Calculated properties

DFT-HSE06 gives a (010)-oriented surface of In2TeMoO8 in Cmmm (3.5 Å thick layer) (remark: doubtful: the cell's symmetry or starting geometry may have kept it from a lower structure) a theoretical E_gap of 0.4 eV.
DFT-r2SCAN gives a (110)-oriented surface of intermetallic FeZn2 in I4/mmm (7.3 Å thick layer) a mean nearest-neighbour distance of 2.548 Å, a film thickness measured between the outermost atomic centers of 5.622 Å and a smallest interatomic separation of 2.457 Å.
DFT-PBEsol predicts that a (010)-oriented surface of intermetallic TaCo6Al5 in Cmmm (12.2 Å thick layer) has a N(E) within ~0.2 eV of EF of 0.600 states/eV per atom and a largest local spin magnetic moment μ_spin of 0.000 μ_B.
HSE03+SOC predicts that a (100)-oriented surface of intermetallic BaPt2Al2 in P4/nmm (6.6 Å thick layer) has a theoretical E_gap of 0.0 eV.
DFT (LDA) predicts that indium aluminum antimonide (In5AlSb6) in P-4m2 has a theoretical gap between the highest occupied and lowest unoccupied levels of 0.000 eV.
DFT (LDA) gives the neutral antimony vacancy (VSb) (next to 8 Cs and 3 Rb) in cesium rubidium potassium antimonide (Cs4RbKSb2) in P-6m2 (simulation box of 32 atoms) (remark: doubtful) a net magnetic moment of the simulation cell (spin only) of 0.000 μ_B and a largest local spin magnetic moment μ_spin of 0.000 μ_B.
DFT-HSE06 predicts that a neutral Ca vacancy in Ca2BiTaO6 in R-3 (30-atom cell) has a mean radial shift ⟨Δr⟩ of the defect's first neighbours (negative if inward) of 0.253 Å and a maximum atomic displacement in the host lattice of 0.779 Å.
DFT-HSE06 predicts that Ta substituting for Ti in D019 Ti3In in P63/mmc (1 in 18) has a substitutional energy of 0.2 eV.